Simulation summary

aluminium nitride (P63mc), IDB* inversion domain boundary on (10-10), 10×10²⁰ e⁻/cm³ in the conduction band by HSE06 on r2SCAN geometries (remark: not checked against measurements; the cell has little or no gap) → planar fault energy 235 mJ/m²
gaseous GaMe(NMe3), name: methyl(trimethylamine)gallium by B2GP-PLYP-D3(BJ)//ωB97X-D3(BJ) (remark: not checked against measurements) → vertical IP 6.80 eV, ionization energy (adiabatic) 6.28 eV
zincite (zinc monoxide), Sn–H complex (Sn_Zn–H_i), charge +1, atom: O with 1 H at 0.98 Å and 3 Zn at 2.03 to 2.04 Å, 1.0 Å from the defect by HSE06 ΔSCF on r2SCAN geometries (remark: such values missed their lab check) → O 1s BE shift vs. pristine crystal 1.74 eV
Ru (P63/mmc), Ru divacancy by r2SCAN + transition-state theory with r2SCAN vibrations (remark: this method missed its lab check on diffusion in compounds, but not in pure metals) → log10 D_defect (cm²/s) at 300 °C, in-plane (⊥ c) -14.2
Mo(110)-(2×1) with 0.5 ML of O in threefold hollow sites, surface O atom (bonded to 3 Mo, and to Mo of the adsorbate; 0.1 Å above the adsorbate-free surface's top heavy atom) beside reacted Mo(CO)6 (split into C5MoO5 (on Mo and O) and CO (on Mo)), adsorbed at a surface density of 0.89 × 10¹⁴ per cm² by r2SCAN ΔSCF on r2SCAN+rVV10 geometries (remark: its lab check passed, but had no case like this; other products may be lower) → BE(O 1s) relative to the Fermi edge with single-line experimental calibration 530.77 eV
barium metatitanate (P4mm), (100) facet, tetragonal perovskite structure, 15.9 Å slab, relaxed in the 1×1 cell, cut between atomic planes 1.99 Å apart, with Ti and O outermost on one side and Ba and O on the other, on the side cut with Ti and O outermost, for the O atom 0.05 Å below the outermost atom by r2SCAN (remark: in r2SCAN the structure is unstable, or nearly so, even before it's strained; may depend on the slab's thickness) → outward displacement from the ideal bulk position -0.01 Å, in-plane displacement from the bulk position 0.08 Å, Bader charge -1.18 e, d_min(O-Ti) 1.776 Å
aqueous cleavage of the Si-O bond of SiH-O at a corner of the cage Si4O6, whose other corners bear H (a cluster model of hydrogen silsesquioxane) by HF, associative attack at 1 molar etchant, with 3 more water molecules included explicitly by PBE0-D3(BJ)/SMD//B3LYP-D4 (remark: this method missed its lab check; in ωB97M-V/SMD it lies below a neighboring minimum, so is no barrier from that side) → free energy of the second transition state (Si–O bond breaking and 2 hydrogen transfers) with respect to the isolated reactants at 25 °C 14.0 kJ/mol
CH3I adsorbed on the Rh (111) facet by optB88-vdW//rev-vdW-DF2 (remark: the same calculation in rev-vdW-DF2 missed its lab check) → ΔE_ads (negative for stable adsorption) -1.17 eV, formation energy referenced to gas-phase CH4, HI and H2 -0.53 eV
(2×1)-reconstructed Si(100) carrying one H on every dimer atom, etch step (*Si)2(*SiH)SiH + HF(g) → (*Si)2SiHF + *SiH2 (HF breaking the Si-Si dimer bond), lateral cell area of 1.18 nm² by ωB97M-V//r2SCAN+rVV10 (remark: r2SCAN+rVV10 missed its lab check on barriers) → barrier height measured from the adsorbed state 1.71 eV, ΔE_TS (relative to the separated reactants) 1.50 eV, E_a,rev 2.79 eV, overall barrier (largest rise from any state to a later one) 1.71 eV
amorphous In-Ga-Zn-O (In:Ga:Zn = 2:1:1), O atom (bonded to 1 In and 2 Ga at 1.83 to 2.12 Å), defect-free, melt-quenched sample 4 by HSE06 on r2SCAN geometries (remark: such values missed their lab check; a learned potential made the glass) → C_Q (e²qQ/h) of ¹⁷O 4.10 MHz
model SiOCH: methylated a-SiO2, 2.8 Si-CH3 nm⁻², 1.4 OH nm⁻², reaction O-H* + Ru(tmm)(CO)3 → O-Ru(CO)3(tmm·H)* (Ru(tmm)(CO)3 = tricarbonyl(trimethylenemethane)ruthenium) at a full inhibitor layer of butyl(dimethylamino)dimethylsilane (bound by SiMe2(nBu)(NMe2) + H* → SiC6H15* + C2H7N; 0.7 per nm²), lateral cell area: 1.45 nm² by ωB97M-V//r2SCAN+rVV10 (remark: not checked against measurements; a higher saddle may lie on the way; an unconfirmed saddle; one patch of a glass that a learned potential made; the slab may have a lower form) → saddle-point energy relative to the isolated reactants 1.10 eV, barrier height measured from the adsorbed state 1.80 eV, transition-state destabilization by the inhibitor (positive if raised), inhibited minus uninhibited surface at their respective best sites 0.47 eV
gas-phase silyl group transfer between Hf(CH3O)4 and SiH4 producing Hf(CH3O)3(SiH3) and CH3OH by transition-state theory with Eckart tunneling on ωB97M-V//ωB97X-D3(BJ) (remark: not checked against measurements) → log10 of the bimolecular rate constant in cm³/(molecule·s) at 100 °C (high-pressure limit) -33.7, log10 of the bimolecular rate constant in cm³/(molecule·s) at 200 °C (high-pressure limit) -29.1, log10 of the bimolecular rate constant in cm³/(molecule·s) at 300 °C (high-pressure limit) -26.0, log10 of the bimolecular rate constant in cm³/(molecule·s) at 400 °C (high-pressure limit) -23.7
Sc-doped wurtzite AlN (50% of cations replaced), dopants in full columns along [0001], no applied stress or strain, modeled with an Al24Sc24N48 cell by HSE06 (remark: the same calculation in r2SCAN+rVV10 missed its lab check; functionals disagree widely) → k_t² 39.7 %
CH3C(CH2)OH on Si-terminated MnP-type RhSi(011), axes b < a < c by optB88-vdW//rev-vdW-DF2 (remark: the same calculation in rev-vdW-DF2 missed its lab check on binding energies) → harmonic ΔG_ads at 200 °C, 10 Pa 0.14 eV, harmonic ΔG_ads at 300 °C, 10 Pa 0.40 eV, harmonic ΔG_ads at 400 °C, 10 Pa 0.66 eV
InGaZnO4 (amorphous), Ga atom (with a share of the trapped electrons; neighbours O at 1.86, 1.88 and 1.97 Å; nearest metal Zn at 2.32 Å; 2.62 Å from the defect) at an O vacancy holding one H (charge -1; as H on metal; the missing O was bonded to 1 Ga and 2 Zn; nearest metals Zn at 1.9 Å, Ga at 2.0 Å, Zn at 2.1 Å, Ga at 2.6 Å and Zn at 2.9 Å) by r2SCAN (remark: not checked against measurements; a learned potential made the glass; metals trap two of the electrons, and in HSE06 such forms are almost never as stable as charge +1; includes a lasting rearrangement of the glass; without the cell's charged background, about 0.2 eV higher per unit of positive charge; with the core hole its sign may differ) → Ga 1s XPS binding energy shift (initial-state approximation) referenced to the mean of all Ga sites in the defect-free film -0.05 eV, ΔE_B(Ga 1s, initial state) with respect to the same site in the defect-free cell -0.20 eV
antipolar orthorhombic Pbca HfO2 with cation fractions of 3.12% gadolinium and 3.12% tantalum, no applied stress, one SQS realization with cell contents Hf30GdTaO64 by PBEsol (remark: not checked against measurements) → E − E_Pca2_1 -16.9 meV per formula unit